{"compound": "Sc₄ZrO", "space_group": "C2/c, #15", "method": "vdW-DF2", "near-Fermi-level density of states (DOS, window half-width ≈ 0.4 eV) [states/eV per atom]": 1.201}
{"compound": "Gd₂CuO₄", "space_group": "I4/mmm, #139", "system": "[100] axis strained by -2.4%, remaining dimensions unchanged", "method": "MACE-MPA-0 (machine-learned potential)", "E_strained − E_unstrained [meV per atom]": 6.863, "uniaxial stress σ (positive in tension) [GPa]": -7.274}
{"compound": "Pb3STeSe", "space_group": "C2/m", "system": "+2.4% biaxial strain in the (100) plane, other dimensions held", "method": "HSE06", "average nearest-neighbor distance [angstrom]": 3.038, "smallest first-neighbour distance of lead [angstrom]": 2.889, "d_max from Pb to its first coordination shell [angstrom]": 3.371}
{"compound": "Sr₂Pt₄Ga₃Al", "space_group": "P4̄m2, #115", "system": "[001] axis strained by +2%, remaining dimensions unchanged", "method": "PET-MAD-S 1.6 (machine-learned potential)", "E_strained − E_unstrained [meV per atom]": 2.913, "uniaxial stress σ (positive in tension) [GPa]": 2.308}
{"compound": "Li₂YScTe₄", "space_group": "P1̄, #2", "method": "PBEsol", "energy relative to the P2/m ordering [meV per atom]": 46.19}
{"compound": "Fe₄Ga", "space_group": "I4/m, #87", "method": "optB88-vdW", "remark": "doubtful: it includes the strain energy of another functional's geometry", "heat of formation [eV per atom]": -0.03}
{"compound": "HfTi2N3", "space_group": "C2/m", "method": "r2SCAN", "heat of formation [eV per atom]": -1.97}
{"compound": "Zr₅B₄", "space_group": "R3̄m, #166", "method": "MACE-MPA-0 (machine-learned potential)", "heat of formation [eV per atom]": -0.39}